| Crystal | Space group | Case | Functional | Remark | Result |
|---|---|---|---|---|---|
| an antiparallel bilayer of CdI2-type CaBr2 sliding from AbC AcB to AbC BaC stacking | - | sites lettered from the bottom, anions in capitals | rev-vdW-DF2 | not checked against measurements | in-plane lattice parameter a constrained to the monolayer value 4.216 Å; change in the vacuum-to-vacuum electric potential difference, top minus bottom 68.6 mV; switchable 2D polarisation (half the magnitude of the change in vertical dipole per unit area) 0.304 pC/m; 2D elastic stiffness constant C11 of the monolayer 23.0 N/m; 2D elastic stiffness constant C12 of the monolayer 4.4 N/m |
| Nb_Ge-doped rutile-type GeO₂ (P42/mnm) at 2.08% Ge-site occupancy (7.5×10^20 cm^-3) | - | without spin-orbit coupling, periodic arrangement of neutral dopant atoms, undoped bulk r2SCAN cell dimensions | LAK on r²SCAN geometries | not checked against measurements | total magnetization per dopant atom 1 μB; μ(Nb) 0.78 μB; local magnetic moment on the neighbors of Nb -0.05 μB |
| amorphous gallium-zinc oxide (5:1 Ga:Zn) | - | O atom (bonded to 2 Ga and 1 Zn; 2.82 Å from the defect) at an O vacancy holding one H (charge +1; as H on metal; the missing O was bonded to 2 Ga and 1 Zn; nearest metals Ga at 2.0 Å, Ga at 2.0 Å, Zn at 2.6 Å, Ga at 3.1 Å and Ga at 3.3 Å) | HSE06 on r²SCAN geometries | such values missed their lab check; a learned potential made the glass | oxygen-17 quadrupolar coupling C_Q 5.68 MHz |
| amorphous InGaZnO_x (In/Ga/Zn molar ratio 1/4/1) | - | Ga atom (bonded to 4 O; 3.30 Å from the defect) at interstitial H (charge +1; as a hydroxyl; nearest metals Ga at 2.4 Å, Zn at 2.5 Å, Ga at 3.1 Å, Ga at 3.2 Å and Ga at 3.3 Å) | LAK on r²SCAN geometries | such values missed their lab check; a learned potential made the glass; includes a lasting rearrangement of the glass | C_Q (e²qQ/h) of ⁷¹Ga 20.3 MHz |
| bare rutile SnO2(110) | - | ligand transfer O* + BBr3 → O-BBr2* + Br*, which hands Br to a top Sn atom (originally bonded to 5 O), 1.29 nm² cell | r²SCAN+rVV10 | not checked against measurements; no saddle was found; sensitive to the slab's thickness; the barrier from the intact adsorbed state is unknown | activation energy referenced to the starting configuration of the path 0.00 eV |
| rutile (TiO₂) | - | Ru_Ti, charge 0, spin 1, about D2h symmetry, nucleus: Ti with 6 O at 1.91 to 1.99 Å, 2.93 Å from the atom with the most spin, mean of 2 alike | r²SCAN on HSE06 geometries | - | spin-up minus spin-down electron count in the atom's Voronoi cell -0.005 electrons |
| β-Si₃N₄(0001) with respective NH₂ and NH surface densities of 6.0 and 6.0 nm⁻² | - | reaction N-H* + Si(NCO)4 → N-Si(NCO)3* + HNCO (first ligand exchange), periodic cell with a 1.50 nm² cross section | r²SCAN+rVV10 | - | E_HOMO (slab, vs. vacuum, before reaction) -4.24 eV; slab LUMO energy relative to vacuum before the reaction step -0.54 eV; E_HOMO (slab, vs. vacuum, after reaction, any gas product removed) -4.93 eV; lowest unoccupied eigenvalue of the final-state slab (E_vac = 0, any gas-phase product removed) -1.01 eV |
| the reaction Al(acac)(CH3)2* → Al(acac)(CH3)* + CH3* on Al/Ru-terminated RuAl(110) | - | acac: acetylacetonate | rev-vdW-DF2 | this method missed its lab check | activation energy from the adsorbed reactant 0.04 eV; saddle-point energy with respect to the gaseous reactant -2.37 eV |
| reaction Rh(EtCp)(cod)* + O* → Rh(cyclo[CCH2CH2CHCHCH2CH2CH])(EtCp)* + OH* on Rh(211) | - | cod: 1,5-cyclooctadiene | optB88-vdW//rev-vdW-DF2 | the same calculation in rev-vdW-DF2 missed its lab check; an adsorbate's ring lies on the surface, and has nearly left its metal | Ea relative to separately adsorbed reactants 0.87 eV |
| gaseous BI(CH3)2 | - | - | ωB97X-D3(BJ) | - | net dipole moment 2.05 D |
| breaking of the Si-N bond by F⁻(aq) in silicon nitride modeled as the cluster Si(OH)₃-NHSi(NH₂)₃ | - | 3 additional explicit H₂O, etchant at 1 mol L⁻¹, associative reaction path | r²SCAN-D4/SMD//B3LYP-D4 | this method missed its lab check; ωB97M-V's Si-N barriers are far below those from measured etch rates | free energy of activation ΔG_act (25 °C, max. rise from reactants or any prior minimum) 59.9 kJ mol⁻¹; log10 of the reaction rate per bond in 1/s from the Eyring equation at 25 °C with 1 M etchant 2.3 |
| HfSiO₄ | I4₁/amd | Mn_Hf, q = -2, S = 5/2, near-D2d symmetry | DD-PBE0 on HSE06 geometries | - | total net spin on hafnium atoms 0.01 electrons; total net spin on manganese atoms 4.70 electrons; total net spin on oxygen atoms 0.28 electrons; total net spin on silicon atoms 0.02 electrons |